First-principles data

r2SCAN gives La2Fe3Sn5 (space group I-42m) a site magnetic moment (max.) of 2.70 μB, a μ_0M of 0.00 T, a magnitude of the spin polarization at the Fermi level of 0.00 % and a FM stabilisation energy against the most favourable competing order of -9 meV per magnetic atom.
r2SCAN+DMFT at 600 K, paramagnetic gives CuSiO₃ (copper(II) metasilicate) (space group P-1, triclinic) a largest single-axis instantaneous local moment from dynamical mean-field theory of 0.95 μB and a DMFT long-time local moment along one axis in the paramagnetic state, maximum over sites of 0.90 μB.
r2SCAN gives FeCo₃Ni₄Si₄ (space group P6₃/mmc, hexagonal) a heat of formation of -0.3 eV per atom.
HSE06 gives CmSI (space group P2₁/c, monoclinic) a computed minimum vertical gap between the valence and conduction bands of 3.14 eV.
r2SCAN+rVV10 predicts that K2Mg3SiAs4 (space group C222) has a magnetic moment of 0.0 μB per atom.
r2SCAN gives W₃Ni₃BP₂ (space group P-62m, hexagonal) a heat of formation of -0.2 eV per atom.
r2SCAN+rVV10 predicts that Sn₂GeAs₄ (space group P-42₁m, tetragonal) has a mean atomic volume of 25 A^3/atom.
r2SCAN gives anatase hafnium(IV) oxide a density ρ of 8.32 g/cm^3 and a cohesive energy of 7.78 eV per atom. Experiment gives HfO2 (phase not stated) a density of 10.1 g/cm³ and a cohesive energy of 7.815 eV per atom (heats of formation).